alpha-cristobalite SiO2 [P41212] was studied in DFT-PBEsol (remark: doubtful: it includes the strain energy of another functional's geometry), where its energy relative to the P213 structure equals -9.32 meV/atom. cubic ruthenium monosilicide [Fm-3m] was studied in DFT-PBEsol (remark: doubtful: it includes the strain energy of another functional's geometry), where its energy relative to the P213 structure equals 687.8 meV/atom. HfSn [Pm-3m] was studied in DFT (r2SCAN) (remark: doubtful: it includes the strain energy of another functional's geometry), where its energy relative to the P213 structure equals 252.4 meV/atom. Within MACE-MPA-0 (machine-learned potential), cubic iron monosilicide [Fm-3m] (remark: not the ground state) is found to have an energy relative to the P213 structure of 723.5 meV/atom. Within DFT-PBE, hexagonal cobalt monosilicide [P6_3/mmc] (remark: doubtful: it includes the strain energy of another functional's geometry) is found to have an energy relative to the P213 structure of 240.2 meV/atom. NiSi [Fm-3m] was studied in TPSS (remark: doubtful: it includes the strain energy of another functional's geometry), where its energy relative to the P213 structure equals 494.9 meV/atom. Within PET-OMAD-S (machine-learned potential), cubic palladium monosilicide [F-43m] is found to have an energy relative to the P213 structure of 474.3 meV/atom. Within MACE-MPA-0 (machine-learned potential), hexagonal chromium monosilicide [P6_3/mmc] is found to have an energy relative to the P213 structure of 873.3 meV/atom. hexagonal manganese monosilicide [P6_3/mmc] (relaxed from the NiAs structure type) was studied in DFT (LDA) (remark: doubtful: it includes the strain energy of another functional's geometry), where its energy relative to the P213 structure equals 131.5 meV/atom. Within DFT (LDA), beta-nickel monoaluminide (remark: doubtful: it includes the strain energy of another functional's geometry) is found to have an energy relative to the P213 structure of -19.35 meV/atom. Within DFT (r2SCAN), hexagonal Ge1 Ru1 [P6_3/mmc] (starting from the wurtzite structure) is found to have an energy relative to the P213 structure of 493.1 meV/atom. hexagonal osmium monosilicide [P6_3/mmc] (relaxed from the NiAs structure type) was studied in DFT-PBEsol, where its energy relative to the P213 structure equals 345.3 meV/atom. hexagonal platinum silicide [P6_3mc] was studied in rSCAN (remark: doubtful: it includes the strain energy of another functional's geometry), where its energy relative to the P213 structure equals 43.84 meV/atom. rhombohedral Au1 Be1 [R-3m] was studied in PET-MAD-S 1.6 (machine-learned potential) (remark: doubtful: it relaxed to a cell whose proportions differ from the given one's by over 8%), where its energy relative to the P213 structure equals 228.9 meV/atom.